Computed values

Formula	Space group	System	Functional	Remark	Formation energy [eV per atom]
hexagonal GdInO3	-	-	HSE06 hybrid DFT	doubtful: it includes the strain energy of another functional's geometry	-2.65
Y4ZnAl3	P4/mmm	-	DFT-LDA	-	-0.44
Ti6Bi2P	P-62m	-	MACE-MPA-0 (machine-learned potential)	-	-0.51
monoclinic Pt2S2Se4Sn	C2/m	2D form, 1 monolayer	rVV10	-	-0.30
orthorhombic NiO2Sb	C2221	-	HSE06 hybrid DFT	doubtful: it includes the strain energy of another functional's geometry	-0.97
eta-Ni2OTi4	-	-	r2SCAN+rVV10	-	-1.18
triclinic Ag3Al4AuS2Te6	P1	-	PET-OMAD-S+D3(BJ) (machine-learned potential)	-	-0.30
rhombohedral C3NbTaTi2	R3m	-	HSE06 hybrid DFT	doubtful: it includes the strain energy of another functional's geometry	-0.82